DFT results

orthorhombic NaHF2 (Pnnm) by r2SCAN meta-GGA → optical dielectric constant 1.74, ionic dielectric constant 3.31, refraction index 1.32, birefringence δ 0.051, sub-gap reflectivity R 0.019, electronic polarizability 2.06 Å³ per formula unit [measured: NaHF2 (R-3m): refractive index 1.33 (single crystal, at 589 nm, along c)]
monoclinic Sr4LaO(BO3)3 (Cm) by HSE06 hybrid DFT → optical dielectric constant 2.88, refraction index 1.70, birefringence δ 0.031, sub-gap reflectivity R 0.067, electronic polarizability 24.2 Å³ per formula unit
double perovskite Sr2DyRuO6 by HSE06 hybrid DFT → optical dielectric constant 4.82, refraction index 2.19, birefringence δ 0.017, sub-gap reflectivity R 0.140, electronic polarizability 18.3 Å³ per formula unit
WZ InP by HSE06 hybrid DFT → optical dielectric constant 8.80, refraction index 2.97, birefringence δ 0.044, sub-gap reflectivity R 0.246, electronic polarizability 8.79 Å³ per formula unit [measured: InP (cubic, F-43m): electronic permittivity 9.52; InP (phase not stated): refractive index 3.1 (high-frequency optical limit)]
rhombohedral Hf3ZrS8 (R-3m) by HSE06 hybrid DFT → optical dielectric constant 6.76, refraction index 2.60, birefringence δ 0.755, sub-gap reflectivity R 0.198, electronic polarizability 43.4 Å³ per formula unit
Al2Se3 (Cc) by r2SCAN meta-GGA → optical dielectric constant 5.34, ionic dielectric constant 3.06, refraction index 2.31, birefringence δ 0.056, sub-gap reflectivity R 0.157, electronic polarizability 17.9 Å³ per formula unit
tetragonal Sm3Si6N11 (P4bm) by HSE06 hybrid DFT → optical dielectric constant 4.77, refraction index 2.18, birefringence δ 0.056, sub-gap reflectivity R 0.138, electronic polarizability 32.3 Å³ per formula unit
KCu2H3P2O8F2 (C2/m) by HSE06 hybrid DFT → optical dielectric constant 2.54, refraction index 1.59, birefringence δ 0.080, sub-gap reflectivity R 0.052, electronic polarizability 16.1 Å³ per formula unit
monoclinic Ag2CuAlO4 (P2/m) by r2SCAN and HSE06 → optical dielectric constant 7.51, ionic dielectric constant 3.85, refraction index 2.74, birefringence δ 0.321, sub-gap reflectivity R 0.217, electronic polarizability 14.8 Å³ per formula unit
rhombohedral Ba2LaRuO6 (R-3) by r2SCAN and HSE06 → optical dielectric constant 4.99, ionic dielectric constant 23.6, refraction index 2.23, birefringence δ 0.007, sub-gap reflectivity R 0.146, electronic polarizability 21.4 Å³ per formula unit
triclinic AgCu5F12 (P-1) by r2SCAN and HSE06 → optical dielectric constant 2.68, ionic dielectric constant 2.84, refraction index 1.64, birefringence δ 0.166, sub-gap reflectivity R 0.058, electronic polarizability 18.6 Å³ per formula unit
AlSiSe (R-3m) by r2SCAN and r2SCAN+rVV10 → optical dielectric constant 7.05, ionic dielectric constant 1.54, refraction index 2.66, birefringence δ 0.369, sub-gap reflectivity R 0.205, electronic polarizability 11.2 Å³ per formula unit